Calculated properties

r2SCAN+U gives Cl$_5$F$_4$Pu$_4$ in I4/m, No. 87 a calculated whole band gap of the insulating spin of 5.76 eV.
r2SCAN+rVV10 gives K3YBi2Se6 in C2/m an electron mass (along a) of 0.34 m_e, an electron mass (along b) of 0.35 m_e and an electron mass (normal to the ab plane) of 8.1 m_e.